Simulation summary

methylated amorphous SiO₂ with 2.8 Si-CH₃/nm² and 1.4 OH/nm² (model of SiOCH), reaction Ru(tmm)(CO)3 → Ru(tmm)(CO)2* + CO (Ru(tmm)(CO)3 = tricarbonyl(trimethylenemethane)ruthenium) at a full inhibitor layer of acetic acid (bound by AcOH + OH* → C2H3O2* + H2O; 0.7 per nm²), in-plane cell area 1.45 nm² / optB88-vdW//r2SCAN+rVV10 (remark: not checked against measurements; an unconfirmed saddle; one patch of a glass that a learned potential made; the slab may have a lower form) / transition-state energy relative to the separated reactants: 0.97 eV / activation barrier from the adsorbed state: 1.65 eV / change in transition-state energy due to the inhibitor (inhibited − uninhibited, most favorable site on each): 0.02 eV